Simulation summary

Task: estimate the LC-ωPBE-D3(BJ)/SMD//B3LYP-D4 result for the cleavage of the Si-O bond in the hydrogen silsesquioxane model cluster SiH$_2$(OH)-OSiH$_3$ by aqueous OH⁻ (extra explicit waters: 3, etchant: 1 M, mechanism: associative) (remark: this method missed its lab check).
Answer: relative Gibbs energy of the pre-reactive complex (25 °C, separated reactants as zero) -10.1 kJ mol⁻¹, G(TS1) − ΣG(isolated reactants) at 25 °C (Si–O bond formation and 2 H transfers) 39.6 kJ mol⁻¹, relative Gibbs energy of the intermediate adduct (25 °C, separated reactants taken as zero) 11.8 kJ mol⁻¹, relative free energy of TS2 at 25 °C (Si-O cleavage, separated reactants taken as zero) 25.2 kJ mol⁻¹ and relative free energy of the product complex (PC) at 25 °C, with the sum of the isolated reactants set to zero -7.9 kJ mol⁻¹

Q: What does ωB97M-V/C-PCM//B3LYP-D4 give for the rupture of the Si–Si bond in Si(SiH$_3$)(OH)$_2$-SiH$_3$ (a cluster representing silicon) by hydrolysis in aqueous medium with H$_3$PO$_4$ as promoter (3 more waters included explicitly, 1 mol dm⁻³ etchant, proceeds directly with no adduct) (remark: this method missed its lab check)?
A: The relative Gibbs energy of the pre-reactive complex (25 °C, separated reactants as zero) is 14.5 kJ mol⁻¹, the relative Gibbs free energy of transition state 1 at 25 °C (Si–O bond making, Si–Si bond breaking and H transfer, separated reactants = 0) is 97.1 kJ mol⁻¹, the intermediate free energy referenced to the free reactants (bond broken, entering group bonded to the centre, 25 °C) is 89.3 kJ mol⁻¹, the ΔG(TS2, 3 H transfers) vs. separated reactants at 25 °C is 100.7 kJ mol⁻¹ and the relative free energy of the product complex (PC) at 25 °C, with the sum of the isolated reactants set to zero is -102.1 kJ mol⁻¹.

Task: estimate the ωB97M-V/C-PCM//B3LYP-D4 result for the aqueous cleavage of the Sc-O bond of Sc(OH)2(H2O)-OSc(OH)2(H2O) (a cluster model of Sc2O3) by HCl (3 further explicit waters, etchant at 1 mol/L, its parts already together, a path on which the metal first binds the new group) (remark: this method missed its lab check; includes the metal's uptake of water; the metal may hold too few waters; forms with a further bridge, which can be much lower, were left out).
Answer: relative Gibbs energy of the pre-reactive complex (25 °C, separated reactants as zero) -130.6 kJ mol⁻¹, Gibbs free energy of the first transition state (Sc-Cl bond formation) relative to the separated reactants at 25 °C -122.7 kJ mol⁻¹, relative Gibbs energy ΔG of the intermediate (bond uncleaved, incoming non-water group bound to the metal, 25 °C, separated reactants as zero) -152.2 kJ mol⁻¹, relative free energy of TS2 at 25 °C (Sc-O cleavage, separated reactants taken as zero) -69.1 kJ mol⁻¹ and relative free energy of the product complex (PC) at 25 °C, with the sum of the isolated reactants set to zero -121.5 kJ mol⁻¹

Q: What does ωB97M-V/C-PCM//B3LYP-D4 give for the aqueous cleavage of the Si-O bond of Si(OH)F2-OSiH3 (a cluster model of SiO2) by H2O2 (keeping its O-O bond) (3 further explicit waters, etchant at 1 mol/L, associative path) (remark: this method missed its lab check)?
A: The relative Gibbs energy of the pre-reactive complex (25 °C, separated reactants as zero) is 24.5 kJ mol⁻¹, the Gibbs free energy of the first transition state (Si-O bond formation and H transfer) relative to the separated reactants at 25 °C is 51.0 kJ mol⁻¹, the Gibbs free energy of the first intermediate (adduct) relative to the separated reactants at 25 °C is 50.0 kJ mol⁻¹, the Gibbs energy ΔG of transition state 2 (transfer of hydrogen) relative to the infinitely separated reactants at 25 °C is 69.8 kJ mol⁻¹, the ΔG(separated reactants → adduct Int2) at 25 °C is 69.1 kJ mol⁻¹ and the Gibbs free energy change from the isolated reactants to transition state 3 (silicon–oxygen bond scission) at 25 °C is 68.1 kJ mol⁻¹.

Q: What does r2SCAN-D4/SMD//B3LYP-D4 give for aqueous-phase scission of the hafnium–oxygen bond in Hf(OH)$_3$-OHf(OH)$_3$ (a molecular model for HfO$_2$) by the OH⁻ ion (1 further explicit water, etchant at 1 mol/L, hydrolysis) (remark: this method missed its lab check; includes the metal's uptake of water; the metal may hold too few waters; with so few waters the separated reactants lie too high, so the etchant seems too reactive; forms with a further bridge, which can be much lower, were left out)?
A: The relative Gibbs energy of the pre-reactive complex (25 °C, separated reactants as zero) is -101.7 kJ mol⁻¹, the activation free energy ΔG‡ for breaking the Hf-O bond at 25 °C (referenced to infinitely separated reactants) is -50.1 kJ mol⁻¹ and the relative free energy of the product complex (PC) at 25 °C, with the sum of the isolated reactants set to zero is -52.9 kJ mol⁻¹.

Task: estimate the ωB97M-V/C-PCM//B3LYP-D4 result for Si–Ge bond cleavage by aqueous OH⁻ in Si(OSiH$_3$)(GeH$_3$)$_2$-GeH$_3$ (a cluster model of SiGe beneath its native oxide) (extra explicit waters: 3, etchant: 1 M, mechanism: associative) (remark: this method missed its lab check).
Answer: relative Gibbs energy of the pre-reactive complex (25 °C, separated reactants as zero) 44.8 kJ mol⁻¹, Gibbs free energy of the first intermediate (adduct) relative to the separated reactants at 25 °C -7.8 kJ mol⁻¹, relative free energy of TS2 at 25 °C (Si-Ge cleavage, separated reactants taken as zero) -8.1 kJ mol⁻¹, ΔG(IM2) relative to isolated reactants (bond cleaved, new group on central atom, T = 25 °C) -26.6 kJ mol⁻¹, free energy of the third activated complex (H transfer) relative to the sum of the individual reactant free energies at 25 °C -14.3 kJ mol⁻¹ and relative free energy of the product complex (PC) at 25 °C, with the sum of the isolated reactants set to zero -94.6 kJ mol⁻¹

Task: estimate the LC-ωPBE-D3(BJ)/SMD//B3LYP-D4 result for aqueous-phase scission of the silicon–oxygen bond in Si(OH)$_3$-OSi(OH)F$_2$ (a molecular model for SiO$_2$) by the HF$_2$⁻ ion (extra explicit waters: 3, etchant: 1 M, mechanism: associative) (remark: this method missed its lab check).
Answer: relative Gibbs energy of the pre-reactive complex (25 °C, separated reactants as zero) -0.6 kJ mol⁻¹, Gibbs free energy of the first transition state (Si-F bond formation) relative to the separated reactants at 25 °C 30.3 kJ mol⁻¹, relative Gibbs energy of the intermediate adduct (25 °C, separated reactants taken as zero) 10.8 kJ mol⁻¹, G(TS2) − G(separated reactants) for Si–O bond breaking with H transfer at 25 °C 38.9 kJ mol⁻¹ and relative free energy of the product complex (PC) at 25 °C, with the sum of the isolated reactants set to zero -5.9 kJ mol⁻¹

Q: What does r2SCAN-D4/SMD//B3LYP-D4 give for the aqueous cleavage of the Ga-O bond of Ga(OH)2(H2O)-OSn(OH)3 (a cluster model of an oxide of In, Ga, Zn or Sn, such as IGZO or ITO) by HF with H3O⁺ (1 M pre-complexed etchant, +3 explicit H2O, new metal-ligand bond forms first) (remark: this method missed its lab check; includes the metal's uptake of water; the metal may hold too few waters; forms with a further bridge, which can be much lower, were left out)?
A: The relative Gibbs energy of the pre-reactive complex (25 °C, separated reactants as zero) is -61.2 kJ mol⁻¹, the Gibbs free energy of the first transition state (Ga-F bond formation and H transfer) relative to the separated reactants at 25 °C is -49.7 kJ mol⁻¹, the relative Gibbs energy ΔG of the intermediate (bond uncleaved, incoming non-water group bound to the metal, 25 °C, separated reactants as zero) is -93.2 kJ mol⁻¹, the relative free energy of TS2 at 25 °C (Ga-O cleavage, separated reactants taken as zero) is -64.0 kJ mol⁻¹ and the relative free energy of the product complex (PC) at 25 °C, with the sum of the isolated reactants set to zero is -77.9 kJ mol⁻¹.